We ran r²SCAN+rVV10 on CsSnBrCl2 [I4/mcm] and found that its volume is 34.5 Å³/atom.

When VOBr2 [Immm] is calculated with r²SCAN+U+rVV10, the volume is 20.9 Å³/atom.

We ran r²SCAN+U+rVV10 on K3AgCo2Br8 [P-3m1] and found that its volume is 32.1 Å³/atom.

We ran r²SCAN on Ca3Ga3Al [C2/m] and found that its volume is 24.2 Å³/atom.

We ran r²SCAN on Sc4RuPt2 [R-3m] and found that its volume is 19.1 Å³/atom.

When yttrium magnesium indium telluride (YMgInTe3) [Cmcm] is calculated with r²SCAN+rVV10, the volume is 32.3 Å³/atom.

We ran r²SCAN+U on Ca3Ti5O12 [C2/c] and found that its volume is 12.5 Å³/atom.

We ran r²SCAN+U on potassium copper neptunium oxide (K4CuNp3O12) [I4/mmm] and found that its volume is 14.8 Å³/atom.

When CuTi2O2(PO4)2 [P21/c] is calculated with r²SCAN+U, the volume is 11.3 Å³/atom.

We ran r²SCAN on YScRuRh intermetallic [P4mm] and found that its volume is 18.0 Å³/atom.

We ran r²SCAN+U on barium titanium fluoride (Ba2Ti2F11) [P3221] and found that its volume is 14.7 Å³/atom.

When FeNi2Rh intermetallic [I-4m2] is calculated with r²SCAN, the volume is 11.9 Å³/atom.